DFT results

Crystal; Space group; System; Method; Electron effective mass m* [m_e]
triclinic KPH; #1; -; SCAN; 0.51
rhombohedral ordered AlAs0.75Sb0.25; #160; +2% [0001] uniaxial strain, lateral dimensions fixed; HSEsol; 0.31